First-principles data

- triclinic TiGeSe6 (P-1), Zr_Ti center, 1/4 substitution: vdW-DF3-opt2 (remark: doubtful: it includes the strain energy of another functional's geometry) substitution energy E_sub -0.57 eV
- hexagonal Pd5AgSn3 (P63/mcm): r2SCAN meta-GGA a 7.946 Å, lattice parameter c 5.628 Å
- orthorhombic Rb2PdF3Br (Amm2), (110) surface plane, 9.0 Å slab: HISS (remark: doubtful: the cells may differ in a second way, such as a distortion that only some of them made, so their differences needn't come from the stated change) theoretical E_gap 4.00 eV
- ScPdAuCu (I-4m2), Ag substituting for Pd, 1 in 8: r2SCAN meta-GGA substitution energy E_sub 1.21 eV
- CdAl4As4S (Cm): PET-OMAD-S (machine-learned potential) volume 23.2 Å3/atom
- monoclinic Ti6Ni2N (C2/m), (110) surface plane, 11.4 Å slab: r2SCAN meta-GGA average nearest-neighbor distance 2.189 Å, height difference between the highest and lowest nuclei in the film 10.54 Å, closest atom–atom distance 1.906 Å
- monoclinic Hf5SSe9 (Cm), 2D sheet, 1L: HSE06+D3(BJ) conduction band minimum below the vacuum level 4.81 eV
- tetragonal Sc2VO5 (I-4), Sb_V center (4-fold site), 1/5 substitution: r²SCAN+rVV10 (remark: doubtful: it includes the strain energy of another functional's geometry) substitution energy E_sub 4.42 eV
- trigonal Ta2W2S7Te (P3m1): SOGGA11 near-Fermi-level density of states (DOS, window half-width ≈ 0.4 eV) 0.350 states/eV per atom
- MoSi2-type Au2Al (I4/mmm): MS-B86bl near-Fermi-level density of states (DOS, window half-width ≈ 0.4 eV) 0.235 states/eV per atom
- hexagonal Nb2IrCo3 (P63/mmc), (10-10) surface plane, 12.3 Å slab: SG4 (remark: doubtful: it includes the strain energy of another functional's geometry) surface energy σ 2.87 J/m^2
- Fe5O8, (110)-oriented film, thickness ≈ 10 Å, Se substituted for the outermost O: HSE06 hybrid DFT (remark: doubtful) theoretical E_gap 0.40 eV
- triclinic Sn4Si4C5Ge3 (P1), Al_Si center (site 2 of 4), 1/8 substitution: HSE06 hybrid DFT (remark: doubtful: it includes the strain energy of another functional's geometry) substitution energy E_sub -0.25 eV
- VNiGe (P21/m), (001) surface, 13.4 Å film: TM near-Fermi-level density of states (DOS, window half-width ≈ 0.2 eV) 0.761 states/eV per atom
- orthorhombic Pt5Zn2Al (Pbam): r2SCAN meta-GGA a 5.423 Å, unit-cell edge length b 10.66 Å, lattice parameter c 4.015 Å, calculated density 16.22 g cm⁻³, average nearest-neighbor distance 2.586 Å, closest atom–atom distance 2.545 Å
- tetragonal Hf4NiAl (P4/mcc): r²SCAN+rVV10 near-Fermi-level density of states (DOS, window half-width ≈ 0.4 eV) 1.113 states/eV per atom